DFT results

In 2-mer on monolayer hexagonal BN, most stable cluster geometry obtained, surface reaction not included
functional: HSE06+D3(BJ)//r2SCAN+rVV10
remark: the same calculation in r2SCAN+rVV10 missed its lab check
−E_form per atom of the adsorbed cluster, relative to isolated adatoms (positive = stable): 0.64 eV
dissociation energy for loss of one atom as an isolated adatom: 1.28 eV
E_bind per atom, free-atom reference (positive = stable): 1.06 eV

gaseous GeCl(NMe2)2⁻, singlet, anion of: chlorobis(dimethylamido)germanium
functional: ωB97X-D3(BJ)
stockholder (Hirshfeld) charge on Ge: 0.09 e
stockholder (Hirshfeld) charge on Cl: -0.39 e
least positive Hirshfeld partial charge on a dimethylamido (NMe2) ligand: -0.36 e
most positive Hirshfeld fragment charge of a dimethylamido (NMe2) ligand: -0.34 e